Simulation summary

At the r2SCAN level, WPd$_2$ in Immm (+2% equibiaxial strain in (001)) shows an atomic volume of 15.2 Å^3/atom.